First-principles data

According to DFT-HSE06, monoclinic Sn2Pb4S2TeSe3 in Cm, monoclinic has a mean atomic volume of 29 Å³/atom. According to DFT-r2SCAN, Bi at the Se position in tetragonal GeSe2 in I-42d, tetragonal (1 in 32) has a net spin magnetization integrated over the cell of 1 μB and a largest local spin magnetic moment μ_spin of 0.352 μB. According to MS2, orthorhombic Ra4TeSH4 in Cmmm, orthorhombic has an E_form of -1.0 eV/atom. At the vdW-DF3-opt1 level, the (1 1 0) tetragonal CoRu2Sc3 surface in P4/mmm, tetragonal (8.9 Å film) (remark: doubtful: it includes the strain energy of another functional's geometry) shows a surface energy per unit area of 2.1 J m-2. At the DFT-PBEsol level, the (0 0 1) monoclinic RuTiO4 surface in P2_1/c, monoclinic (7.3 Å film) shows a theoretical band gap of 0.0 eV. At the r2SCAN+D3(BJ)+SOC level, the (0 0 1) orthorhombic Mo6Ta5Zr surface in Immm, orthorhombic (6.8 Å film) shows a WF of 4.8 eV. According to DFT-r2SCAN, the (100) surface of CaAg2GeS4 in I222 (13.5 Å film) has a theoretical direct gap E_g,dir of 1.384 eV. According to DFT-HSE06, monoclinic Ga3Ni4Sc4Si in P2/m, monoclinic has a mean atomic volume of 15 Å³/atom. According to DFT-PBEsol, CsCaMnCl6 in C2 has a theoretical band gap of 0.6 eV. At the HSE12 level, the (001) surface of LaFeF6 in Fm-3m (4.3 Å film) shows an IP of 8.9 eV. According to DFT (LDA), Mn substituting for Cr in TaCr2 in Fd-3m (1 in 16) (remark: doubtful: it includes the strain energy of another functional's geometry) has a ΔE_sub of -0.2 eV. According to DFT-r2SCAN, As at the vanadium position in cubic CoV3 in Pm-3n, cubic (1 in 24) has a ΔE_sub of -0.2 eV. At the DFT-HSE06 level, orthorhombic BaSi2 in Pnma, orthorhombic shows a theoretical largest gap near E_F of 1.261 eV and a theoretical energy separation between the highest filled and lowest empty states of 1.261 eV. When it is measured, the band gap is 1.3 eV. According to DFT-r2SCAN, a neutral Zn vacancy in ScZnGa5 in P4/mmm (28-atom cell) has a D(E) averaged from about 0.4 eV below to about 0.4 eV above E_F of 0.331 states/eV per atom. At the DFT-HSE06 level, Nb at the Zr position in rhombohedral Zr3O in R-3c, rhombohedral (1 in 24) shows a D(E) averaged from about 0.4 eV below to about 0.4 eV above E_F of 0.374 states/eV per atom. At the DFT-r2SCAN level, neutral Cd on the As site (8-fold site) in orthorhombic Cd2Mg2CsAs3 in Pmmm, orthorhombic (32-atom cell) shows a mean outward NN displacement Δr around the defect of 0.039 Å and a maximum atomic displacement in the host lattice of 0.200 Å. According to HSEsol, the (100) surface of BaSr2RhO5 in Immm (5.7 Å film) has a largest local spin magnetic moment μ_spin of 1.432 μB. At the r2SCAN+D3(BJ)-ATM level, the neutral K vacancy (site 2 of 2) in rhombohedral TlScK2Br6 in R3, rhombohedral (30-atom cell) shows a net spin magnetization integrated over the cell of 1 μB and a largest local spin magnetic moment μ_spin of 0.231 μB. At the DFT-r2SCAN level, N substituting for O (next to 2 U) in K4BaU3O12 in Im-3m (1 in 24) (remark: doubtful: the run may have ended in a false, metastable or unconverged electronic or spin state) shows a theoretical largest gap near E_F of 1.318 eV and a theoretical energy separation between the highest filled and lowest empty states of 0.000 eV. According to DFT-PBEsol, P at the Te position in rock-salt GaTe (1 in 16) has a cell length a of 5.763 Å, an average nearest-neighbor distance at the 6-coordinate dopant site of 2.618 Å and a relative change in mean atomic volume of -2.222 %. At the DFT-HSE06 level, a slab model of the (110) surface of Ru3Ti5 (about 9 Å thick) shows a theoretical band gap of 0.0 eV. According to DFT-HSE06, the (10-10) hexagonal Al2GaAs3 surface in P6_3mc, hexagonal (6.9 Å film) has a theoretical direct gap E_g,dir of 2.047 eV. According to PBEsol+D3(BJ), neutral P on the As site in hexagonal Ca3Sr3As4P2 in P-62m, hexagonal (36-atom cell) has a theoretical energy separation between the highest filled and lowest empty states of 0.072 eV. At the vdW-DF-C09 level, Pt at the Cu position in trigonal Cu3Sc3SiGe2 in P31m, trigonal (1 in 9) shows a D(E) averaged from about 0.4 eV below to about 0.4 eV above E_F of 0.306 states/eV per atom.